crystal	theory	net Bader charge of the adsorbate [e]	adsorbate-induced work function change, one adsorbate per 1.02 nm² [eV]	upper end of the adsorbate's harmonic vibrational spectrum [1/cm]
Ru(C6H6) adsorbed on Ru(0001)	rev-vdW-DF2	0.21	-1.20	3112